| Crystal | Space group | Theory | Remark | Formation energy per atom [eV atom⁻¹] |
|---|---|---|---|---|
| yttrium scandium indium nitride YScIn<sub>2</sub>N<sub>4</sub> | R-3m | SCAN | doubtful: it includes the strain energy of another functional's geometry | -0.99 |